Computed values

- InGaZnO4 (amorphous), O atom (bonded to 2 Ga and 1 Zn; to 1 In, 2 Ga and 1 Zn without the defect; 3.22 Å from the defect) at interstitial H (charge +1; as a hydroxyl; nearest metals In at 2.6 Å, In at 2.7 Å, Ga at 3.0 Å, Ga at 3.0 Å and Zn at 3.4 Å): r2SCAN meta-GGA (remark: not checked against measurements; a learned potential made the glass; without the cell's charged background, about 0.2 eV higher per unit of positive charge; with the core hole its sign may differ) O 1s binding energy shift without final-state effects, relative to the O average in the defect-free film 0.15 eV, O 1s binding energy shift without final-state effects, relative to the same atom in the absence of the defect -0.61 eV